Calculated properties

Compound  Symmetry  Functional  Result
monoclinic MgUCl6  No. 12  r²SCAN+rVV10  net magnetic moment μ 0.25 Bohr magnetons per atom
YHf2Rh2  I4/mmm  r2SCAN  interband imaginary permittivity ε″ at 3 eV 14; interband imaginary permittivity ε″ at 5 eV 10
trigonal TiPtZn  No. 164  r2SCAN  unscreened free-electron (Drude) plasma energy 3.03 eV; minimum unscreened ħω_p over polarizations 2.48 eV; lowest volume plasmon energy Ep 14.65 eV; plasmonic figure of merit −ε′/ε″ at 633 nm 0.01; solar absorptivity of the opaque material 41 %; visible transmittance T_vis at a film thickness of 10 nm 21 %
tetragonal La5Co2Zn  No. 140  r2SCAN  mean Bader effective charge QB of La 0.87 e; mean Bader effective charge QB of Co -1.46 e; mean Bader effective charge QB of Zn -1.42 e